First-principles data

When the (11-20) surface of V2IrC (P63/mmc) (7.1 Å film) is calculated with DFT (PBEsol), the work function is 4.29 eV.
We ran PET-MAD-S 1.6 (machine-learned potential) on the (101) surface of tetragonal Pd₅ZrCa₄ (P4/mmm, No. 123) (10.1 Å thick layer) and found that its surface energy γ is 1.32 J/m^2.
When Sr2Pb4O4BrCl3 (P1) is calculated with rev-vdW-DF2, the E_f is -1.84 eV atom⁻¹.
When orthorhombic MgRb₂ClBr₃ (Immm, No. 71) is calculated with DFT (PBEsol), the theoretical band gap is 4.02 eV.
When a neutral missing Ti atom in cubic PdMoTi₂ (Fm3̄m, No. 225) (32-atom supercell) is calculated with HSE06 hybrid DFT, the DOS within ~0.4 eV of EF is 0.452 states/eV per atom.
When the (001) surface of SrLaCo (Cmcm) (9.8 Å film) is calculated with r²SCAN+SOC, the DOS within ~0.2 eV of EF is 0.900 states/eV per atom.
We ran DFT (PBEsol) on a (112̄0) thin film of ZnAgHf (approximately 9 Å thick, with Mg on the outermost Ag sites) and found that its work function is 4.40 eV.
When a neutral missing Ta atom in trigonal Ta₂ZrK₃O₉ (P3̄m1, No. 164) (30-atom supercell) is calculated with HSE06 hybrid DFT, the DOS within ~0.4 eV of EF is 0.207 states/eV per atom.
We ran r²SCAN+D4+SOC on the (010) surface of orthorhombic Ga₂InSb₃ (Cmc2₁, No. 36) (11.4 Å thick layer) and found that its EA is 4.14 eV.
We ran DFT (PBEsol) on orthorhombic V₂Pb₃BaO₈ (Amm2, No. 38) and found that its DOS within ~0.4 eV of EF is 0.305 states/eV per atom, its spin polarisation in the vicinity of the Fermi level is 77.73 % and its highest spin magnetic moment among all atomic sites is 0.711 Bohr magnetons.
When the (100) surface of tetragonal magnesium silicide (P4/nmm, No. 129) (4.1 Å thick layer) is calculated with r2SCAN meta-GGA, the surface energy γ is 0.69 J/m^2.
When tetragonal SnTiBa₂O₆ (P4/mmm, No. 123) is calculated with SevenNet-l3i5+D3(BJ) (machine-learned potential), the E_f is -2.75 eV atom⁻¹.
We ran r2SCAN meta-GGA on a neutral Au self-interstitial in triclinic Zn₄Ag₄Au₅ (P1̄, No. 2) (26-atom supercell) (remark: doubtful: the cell, or its vacuum, may be too small for this result) and found that its displacement d_max of the most displaced host atom is 0.823 angstrom.
We ran HISS+SOC on tetragonal GaZnTiZr (I4̄m2, No. 119) and found that its theoretical band gap is 0.00 eV.
When the (100) surface of tetragonal Fe₂CaSiP (I4mm, No. 107) (3.9 Å thick layer) is calculated with DFT (PBEsol), the average distance from each atom to its closest neighbor is 2.356 angstrom, the height difference between the highest and lowest nuclei in the film is 2.502 angstrom and the closest atom–atom distance is 2.221 angstrom.
We ran DFT-LDA on In substituting for Sn (site 1 of 4) in Sn2SSe3 (P3m1) (1 in 12) (remark: doubtful: it includes the strain energy of another functional's geometry) and found that its energy of substitution is 0.48 eV.